Compound & Symmetry & Case & Method & Remark & Result \\
\hline
tetragonal HgMgSe2 & #122 & uniaxially strained by +2% along [001] & HSE06 & - & calculated energy band gap 1.63 eV \\
monoclinic LiNa3Cs2F6 & #5 & - & LDA & doubtful: it includes the strain energy of another functional's geometry & heat of formation -2.89 eV/atom \\
hexagonal MgLiSb & #186 & - & GGA-PBEsol & - & me* 0.29 m₀ \\
trigonal PtZrS3Te & #156 & - & LDA & - & lowest zone-centre optic mode frequency (negative when imaginary) 39.18 cm^-1 \\
GaAlB2Sb4 & Pmm2 & +3% biaxial strain in the (001) plane & SCAN & - & calculated energy band gap 0.00 eV \\
tetragonal RhW4 & #87 & - & r²SCAN & - & ρλ figure of merit for c-axis transport 7.292 10⁻¹⁶ Ω m² \\
tetragonal AuMgBa2 & #123 & - & r2SCAN+SOC & - & heat of formation -0.39 eV/atom \\
orthorhombic Bi2MgSr2 & #36 & - & PET-MAD-S 1.6 (machine-learned potential) & - & lowest zone-centre optic mode frequency (negative when imaginary) 46.64 cm^-1; mean κ_lat (T = 300 K) 1.234 W m⁻¹ K⁻¹; mean phonon thermal conductivity κph at 300 K, excluding phonon-isotope scattering 1.241 W m⁻¹ K⁻¹ \\
orthorhombic Al2SrTe2Se2 & #30 & - & GGA-PBEsol & - & heat of formation -1.02 eV/atom \\
Pb5SeTe4 & C2/m & - & LDA & doubtful: it includes the strain energy of another functional's geometry & heat of formation -0.36 eV/atom \\
rhombohedral Al4PtLaGe2 & #166 & - & r²SCAN & without LO-TO splitting & highest Γ-point phonon frequency 316 cm^-1 \\
monoclinic Al2Sc3YN6 & #10 & - & r2SCAN+SOC & - & mh* (harmonic average over directions) 0.351 m₀ \\